Calculated properties

intermetallic MoRh<sub>8</sub> (I4/mmm), under biaxial strain of -1% in the (001) plane by AM05 → N(E) within ~0.2 eV of E<sub>F</sub> 1.016 states/eV per atom
MoZrSeTe<sub>3</sub> (P3m1), shear strain of +1.5% between the [11-20] and [0001] directions by HSE06 → N(E) within ~0.4 eV of E<sub>F</sub> 0.175 states/eV per atom
Cd3Hg4Se2Te5 (R3m) by SevenNet-0 (machine-learned potential) → bulk modulus B<sub>0</sub> 35 GPa
HgB<sub>2</sub>C<sub>8</sub>N<sub>8</sub> (P-3m1), at p = 1.5 GPa by HSE06+D3 → conduction-band effective mass 1.18 m₀